Ag5Si in Amm2, +2% uniaxial strain along [100]
functional: SOGGA
theoretical band gap: 0.00 eV

NiPbH6 in R-3m, no. 166
functional: r²SCAN
theoretical band gap: 2.65 eV

MgPb5O6 in P4mm, no. 99, at 3 gigapascals
functional: SCAN
theoretical band gap: 1.22 eV

Ca3Hf2S7 in I4/mmm, no. 139
functional: BLYP
theoretical band gap: 0.23 eV

Ta7Ni in I4/mmm
functional: HSE12
theoretical band gap: 0.00 eV

CaYPd4Si2P2 in P4mm, no. 99
functional: HSE06
theoretical band gap: 0.00 eV

MgFePdPt in Pmm2
functional: r²SCAN
theoretical band gap: 0.00 eV

C10H9BrClNO2 in P21, at 4 GPa
functional: r2SCANh
theoretical band gap: 4.63 eV